Computed values

compound  system  method  remark  quadrupole coupling C_Q of ¹⁷O [MHz]  field-gradient asymmetry η
InGaZnO₄ in the amorphous phase  O atom (neighbours Ga at 1.82 Å (which has 4 O), Zn at 1.91 Å (4 O), In at 2.27 Å (6 O); 1.47 Å from the defect) at an O vacancy (charge +2; the missing O was bonded to 1 In and 2 Ga; nearest metals Ga at 1.9 Å, Ga at 2.2 Å, In at 2.3 Å, Zn at 2.8 Å and Zn at 2.9 Å)  HSE06 on r²SCAN geometries  such values missed their lab check; a learned potential made the glass  4.56  0.46